With r²SCAN with HSE06 band edges, we obtain for the Ni<sub>Sb</sub> defect in CuNiSbS<sub>3</sub> (No. 19) (remark: further charges may be stable) an emission width at 300 K (electron capture at charge 0) of 0.27 eV.

Calculations on interstitial H in rhombohedral Bi2Se3 (R-3m) with r²SCAN+rVV10 with HSE06 band edges yield a transition level above valence band (+1/0) of 0.82 eV and a transition level below conduction band (+1/0) of 0.00 eV.

Calculations on a random alloy of Sc0.75In0.25NbO4 (P2/c) with DFT-r2SCAN yield a mixing energy of 1.9 meV/atom, an interaction parameter of 0.060 eV per shared site, a density of 5.16 g/cm³ and a volume above Vegard's law of 0.0 %.

With DFT-HSE06, we obtain for the (120) surface of C<sub>14</sub>H<sub>16</sub>N<sub>2</sub>O<sub>8</sub>Zn (No. 2) (HO-terminated, with H beneath, from the bulk band edges) an electron affinity of 3.7 eV.